First-principles data

Q: What does PBEsol give for a (100) slab of Pd<sub>8</sub>AgTe<sub>2</sub> [No. 12] (thickness t = 13.8 Å)?
A: The specific surface energy is 0.82 J m-2.

Q: What does BEEF-vdW give for a film with its surfaces parallel to the (001) planes of MnO<sub>2</sub> (film thickness ~10 Å) (remark: not the ground state)?
A: The maximum spin magnetic moment on a single atom is 2.824 μ_B.

Task: estimate the LDA result for a (10-10) slab of In<sub>2</sub>S [No. 157] (thickness t = 17.1 Å) (remark: doubtful: it includes the strain energy of another functional's geometry).
Answer: specific surface energy 0.39 J m-2

Task: estimate the PBEsol+SOC result for a (311) slab of CrRh<sub>3</sub> [No. 221] (thickness t = 4.5 Å).
Answer: vacuum work function 5.02 eV